## Cu2Fe2Te3S (space group C2, monoclinic)
GGA-PBEsol results
remark: not the ground state
DOS near E_F (about ±0.2 eV): 0.806 states/eV per atom
spin polarization near the Fermi level: -19.27 %
maximum site-projected spin moment: 2.243 μ_B